HfGe2Si3N8 [Cc] by r2SCAN meta-GGA => volume per atom 12.1 Å^3/atom
Mg2HgZnSe4 [R3m] by HLE17 => calculated minimum vertical band gap 1.415 eV
hexagonal ZnTe [#186], -1% biaxial strain parallel to (0001) by DFT (PBEsol) => calculated minimum vertical band gap 1.314 eV; vs measured: unstrained ZnTe (F-43m): band gap 2.26 eV (298 K)
tetragonal Zr2SiGeO8 [#119] by SCAN+rVV10 => volume per atom 11.3 Å^3/atom